Calculated properties

At the DFT-HSE06 level, ErCsS$_2$ [P6$_3$/mmc, no. 194] (remark: not the ground state) shows a largest spin moment on one atom of 2.858 μB.
According to DFT-r2SCAN, Ba2RuFeO6 [Fm-3m] (+1.5% uniaxial strain along [111], other dimensions held) has a largest spin moment on one atom of 4.037 μB, an energy relative to the unstrained cell of 2.334 meV/atom and a uniaxial stress, positive in tension of 4.311 GPa.